DFT results

RhCl(PF3)2 + Si2H6 → Rh(SiH3)(PF3)2 + SiH3Cl (silylation, gas phase)
functional: ωB97M-V//ωB97X-D3(BJ)
remark: not checked against measurements; a far lower saddle may exist
ΔHTS (298 K, singlet, step 2 of 2, vs. separated reactants): -94.6 kJ mol⁻¹

gas-phase ligand exchange Pt(MeCp)(CH3)3 + AlH3 → PtH(MeCp)(CH3)2 + AlH2(CH3)
functional: ωB97M-V//ωB97X-D3(BJ)
remark: not checked against measurements
ΔHTS (298 K, singlet, step 1 of 2, vs. separated reactants): 32.5 kJ mol⁻¹

gas-phase reaction Al(CH3CH(CH3)O)(CH3)2 + HOSiH2OSiH2OH → Al(OSiH2OSiH2OH)(CH3CH(CH3)O)(CH3) + CH4, path: direct proton transfer from the second OH; second reactant: a molecular model of a pair of neighbouring silanols; surface modeled: silica
functional: PW6B95-D3(BJ)//ωB97X-D3(BJ)
remark: not checked against measurements
ΔHTS (298 K, singlet, step 2 of 2, vs. separated reactants): -156.7 kJ mol⁻¹

bimolecular gas-phase exchange Rh(CH2CHCH2)(CO)2 + AlCl3 → RhCl(CO)2 + Al(CH2CHCH2)Cl2
functional: PW6B95-D3(BJ)//ωB97X-D3(BJ)
remark: not checked against measurements
ΔHTS (298 K, singlet, step 1 of 2, vs. separated reactants): -29.5 kJ mol⁻¹

the gas-phase ligand exchange NbI5 + AlH(CH3)2 → NbHI4 + Al(CH3)2I
functional: PW6B95-D3(BJ)//ωB97X-D3(BJ)
remark: not checked against measurements
ΔHTS (298 K, singlet, step 2 of 2, vs. separated reactants): -129.0 kJ mol⁻¹

bimolecular gas-phase exchange BF3 + BCl3 → BClF2 + BCl2F
functional: ωB97M-V//ωB97X-D3(BJ)
remark: not checked against measurements
ΔHTS (298 K, singlet, step 2 of 2, vs. separated reactants): 54.5 kJ mol⁻¹

the gas-phase ligand exchange RuCl4 + BH3 → RuHCl3 + BH2Cl
functional: PBE0-D3(BJ)//ωB97X-D3(BJ)
remark: not checked against measurements; a ground state's spin is unsure
ΔHTS (298 K, singlet, step 2 of 2, vs. separated reactants): -109.8 kJ mol⁻¹

gas-phase reaction RuCp2 + Si(OH)3(Si(OH)3) → Ru(Si(OH)3)Cp + Si(OH)3(cyclo[CHCHCHCHCH]), second reactant: a molecular model of an oxygen vacancy, which is an Si-Si bond; surface modeled: silica
functional: PBE0-D3(BJ)//ωB97X-D3(BJ)
remark: not checked against measurements
ΔHTS (298 K, singlet, step 1 of 2, vs. separated reactants): 155.1 kJ mol⁻¹

bimolecular gas-phase exchange BBr3 + BH3 → BHBr2 + BH2Br
functional: PBE0-D3(BJ)//ωB97X-D3(BJ)
remark: not checked against measurements
ΔHTS (298 K, singlet, step 2 of 2, vs. separated reactants): -34.4 kJ mol⁻¹

gas-phase ligand exchange Mo(CH2CHCH2)Cp(CO)2 + AlH3 → MoHCp(CO)2 + AlH2(CH2CHCH2)
functional: ωB97M-V//ωB97X-D3(BJ)
remark: not checked against measurements; one step's saddle wasn't found in DFT
ΔHTS (298 K, singlet, step 1 of 2, vs. separated reactants): 60.9 kJ mol⁻¹

MoO2Cl2 + HCHO → Mo(HCOO)(OH)Cl2 (addition, gas phase)
functional: PBE0-D3(BJ)//ωB97X-D3(BJ)
remark: not checked against measurements
ΔHTS (298 K, singlet, step 2 of 2, vs. separated reactants): 176.2 kJ mol⁻¹

bimolecular gas-phase exchange SiBr4 + AlH(CH3)2 → SiHBr3 + Al(CH3)2Br
functional: r2SCAN-D4//ωB97X-D3(BJ)
remark: not checked against measurements
ΔHTS (298 K, singlet, step 2 of 2, vs. separated reactants): -21.2 kJ mol⁻¹

gas-phase ligand exchange Mo(N(CH3)2)4 + BH3 → MoH(N(CH3)2)3 + BH2N(CH3)2
functional: PW6B95-D3(BJ)//ωB97X-D3(BJ)
remark: not checked against measurements
ΔHTS (298 K, singlet, step 2 of 2, vs. separated reactants): -98.3 kJ mol⁻¹

homogeneous gas reaction MoO2I2 + CH3 → MoO2I + CH3I (abstraction route)
functional: PBE0-D3(BJ)//ωB97X-D3(BJ)
remark: the same calculation in ωB97M-V missed its lab check on activation energies; the saddle lies below the separated products; part of the path wasn't followed, so the barrier may be higher
transition-state enthalpy at 298 K (relative to the separated reactants, doublet path): 8.9 kJ/mol

gas-phase silylation RuCp2 + SiH4 → Ru(SiH3)Cp + CpH
functional: r2SCAN-D4//ωB97X-D3(BJ)
remark: not checked against measurements
ΔHTS (298 K, singlet, step 2 of 2, vs. separated reactants): 137.0 kJ mol⁻¹

the gas-phase ligand exchange WOCl4 + Al(CH3)3 → WO(CH3)Cl3 + Al(CH3)2Cl
functional: ωB97M-V//ωB97X-D3(BJ)
remark: not checked against measurements
ΔHTS (298 K, singlet, step 2 of 2, vs. separated reactants): -35.0 kJ mol⁻¹

the gas-phase ligand exchange SiHCl3 + Al(N(CH3)2)3 → SiCl3N(CH3)2 + AlH(N(CH3)2)2
functional: r2SCAN-D4//ωB97X-D3(BJ)
remark: not checked against measurements; part of the path wasn't followed, so the barrier may be higher; a far lower saddle may exist
ΔH‡(298 K) from separated reactants on the singlet surface: 10.9 kJ mol⁻¹

gas-phase reaction Al(CH3CH(CH3)O)(CH3)2 + cyclo[OSiH2OSiH2OSiH2OSiH2] → Al(OSiH2OSiH2OSiH2OSiH2OCH(CH3)2)(CH3)2, second reactant: a molecular model of a siloxane ring of four Si; surface modeled: silica
functional: ωB97M-V//ωB97X-D3(BJ)
remark: not checked against measurements
ΔHTS (298 K, singlet, step 2 of 2, vs. separated reactants): -89.7 kJ mol⁻¹

the gas-phase ligand exchange Rh(CH2CHCH2)3 + BCl3 → Rh(CH2CHCH2)2Cl + BCl2CH2CHCH2
functional: PW6B95-D3(BJ)//ωB97X-D3(BJ)
remark: not checked against measurements
ΔHTS (298 K, singlet, step 1 of 2, vs. separated reactants): -11.4 kJ mol⁻¹

gas-phase ligand exchange RuCp2 + AlCl3 → RuCpCl + AlCpCl2
functional: PW6B95-D3(BJ)//ωB97X-D3(BJ)
remark: not checked against measurements
ΔHTS (298 K, singlet, step 1 of 2, vs. separated reactants): 62.2 kJ mol⁻¹

bimolecular gas-phase exchange MoO2Br2 + BCl3 → MoO2BrCl + BBrCl2
functional: r2SCAN-D4//ωB97X-D3(BJ)
remark: not checked against measurements
ΔHTS (298 K, singlet, step 2 of 2, vs. separated reactants): 51.3 kJ mol⁻¹

MoOF4 + CO → MoF4 + CO2 (O transfer, gas phase)
functional: r2SCAN-D4//ωB97X-D3(BJ)
remark: the same calculation in ωB97M-V missed its lab check on activation energies; spin-contaminated; part of the path wasn't followed, so the barrier may be higher
ΔH‡(298 K) from separated reactants on the singlet surface: 152.9 kJ mol⁻¹

gas-phase reaction Ru(C2H5)Cp(CO)2 + B(OH)(OSiH3)2 → Ru(OB(OSiH3)2)Cp(CO)2 + C2H6, second reactant: a molecular model of boron's hydroxyl; surface modeled: silica
functional: PBE0-D3(BJ)//ωB97X-D3(BJ)
remark: not checked against measurements
ΔHTS (298 K, singlet, step 1 of 2, vs. separated reactants): 140.5 kJ mol⁻¹

the gas-phase ligand exchange RhCl3 + BH3 → RhHCl2 + BH2Cl
functional: PW6B95-D3(BJ)//ωB97X-D3(BJ)
remark: not checked against measurements; a ground state's spin is unsure; part of the path wasn't followed, so the barrier may be higher
ΔHTS (298 K, singlet, step 1 of 2, vs. separated reactants): -140.2 kJ mol⁻¹

gas-phase silylation Ir(acac)(CO)2 + SiH2Cl2 → Ir(SiHCl2)(CO)2 + Hacac, Hacac: acetylacetone (enol), acac: acetylacetonate
functional: PBE0-D3(BJ)//ωB97X-D3(BJ)
remark: not checked against measurements
ΔHTS (298 K, singlet, step 1 of 2, vs. separated reactants): 40.7 kJ mol⁻¹

the gas-phase ligand exchange Ir(acac)(CO)2 + SiCl4 → IrCl(CO)2 + SiCl3OC(CH3)(CHC(CH3)(O)), acac: acetylacetonate
functional: ωB97M-V//ωB97X-D3(BJ)
remark: not checked against measurements
ΔHTS (298 K, singlet, step 2 of 2, vs. separated reactants): 44.1 kJ mol⁻¹

gas-phase reaction SiCl(CH3)3 + Si(NH2)4 → Si(CH3)3(NHSi(NH2)3) + HCl, second reactant: a molecular model of an amino group; surface modeled: silicon nitride
functional: r2SCAN-D4//ωB97X-D3(BJ)
remark: not checked against measurements
ΔHTS (298 K, singlet, step 2 of 2, vs. separated reactants): -6.1 kJ mol⁻¹